At the DFT (PBEsol) level, an atomically thin sheet of CuTeMoO6 shows an IP of 7.35 eV. At the rSCAN level, an atomically thin sheet of HfPtSe2Te2 (remark: doubtful) shows an IP of 5.17 eV. According to DFT (LDA), a sheet of MoSeTe (remark: doubtful) has an IP of 5.88 eV. At the HSE03 level, an atomically thin sheet of SnCl2 (on the lattice of PbCl2) shows an IP of 7.06 eV. At the revPBE level, an atomically thin sheet of ordered Hg0.5Zn0.5Cl2 shows an IP of 7.45 eV. According to DFT (LDA), an atomically thin sheet of MoS3 (+0.5% biaxial strain in its plane) has an IP of 6.27 eV. At the DFT (LDA) level, an atomically thin sheet of MoTe2 (+1.5% uniaxial strain in its plane, at right angles to a shortest lattice vector) shows an IP of 5.15 eV. According to HSE06@PBE, an atomically thin sheet of In2GaTe3 (on the lattice of In2GaSe3) has an IP of 4.94 eV. At the SCAN level, an atomically thin sheet of ordered Sn0.5Si0.5SSe (-1.2% biaxial strain in its plane) (remark: doubtful) shows an IP of 5.76 eV. According to DFT (PBE), an atomically thin sheet of ordered GeS0.5Se0.5 (-1% biaxial strain in its plane) has an IP of 4.61 eV. At the DFT (PBEsol) level, an atomically thin sheet of CoCrCl6 shows an IP of 6.42 eV. According to hybrid DFT (HSE06), an atomically thin sheet of GeSe has an IP of 4.47 eV. According to rSCAN, an atomically thin sheet of PbO (+1.5% uniaxial strain in its plane, at right angles to a shortest lattice vector) has an IP of 4.81 eV. According to revTPSS, a sheet of WMoSe4 (+4% biaxial strain in its plane) has an IP of 5.36 eV. According to PBE0@PBE, a sheet of W2S3Se (+1% uniaxial strain along a shortest lattice vector) (remark: doubtful) has an IP of 5.94 eV. At the HSE06@PBE level, a sheet of Al2BN3 shows an IP of 6.19 eV. According to hybrid DFT (HSE06), a sheet of HfZrSe4 (-3% uniaxial strain along a shortest lattice vector) has an IP of 5.73 eV. According to hybrid DFT (HSE06), an atomically thin sheet of ordered GaSe0.5S0.5 (-1% uniaxial strain along a shortest lattice vector) (remark: doubtful) has an IP of 6.47 eV. At the hybrid DFT (HSE06) level, a sheet of InSb3Te6 (remark: doubtful) shows an IP of 5.29 eV. At the HSE06@PBE level, an atomically thin sheet of PbCl2 shows an IP of 7.90 eV. According to PBE0@PBE, an atomically thin sheet of Bi2S3 has an IP of 7.17 eV. According to DFT (PBE), a sheet of SnS has an IP of 4.62 eV. According to DFT (r2SCAN), an atomically thin sheet of HfSe2 has an IP of 5.94 eV. According to DFT (PBEsol), an atomically thin sheet of Hf3S5Se has an IP of 6.01 eV. At the DFT (LDA) level, a sheet of SnI2 shows an IP of 5.98 eV. At the WC level, an atomically thin sheet of ordered CdS0.5Se0.5 (remark: doubtful) shows an IP of 4.91 eV. At the DFT (r2SCAN) level, an atomically thin sheet of PbFI (+0.75% biaxial strain in its plane) shows an IP of 6.92 eV. At the DFT (PBE) level, an atomically thin sheet of ordered ScSbS1.5TeSe0.5 (remark: doubtful) shows an IP of 4.73 eV. At the r²SCAN+rVV10 level, an atomically thin sheet of ordered GeSe0.5Te0.5 (+1% uniaxial strain in its plane, at right angles to a shortest lattice vector) shows an IP of 4.34 eV. At the DFT (PBE) level, an atomically thin sheet of CoCl2 shows an IP of 6.31 eV. At the hybrid DFT (HSE06) level, an atomically thin sheet of Bi3SbTe6 (-2.4% biaxial strain in its plane) (remark: doubtful: the step to a band edge, which was taken from another method's bands, may not hold here) shows an IP of 5.22 eV. At the DFT (PBEsol) level, a sheet of As4Se4BrClI2 (+0.75% uniaxial strain along a shortest lattice vector) shows an IP of 5.37 eV.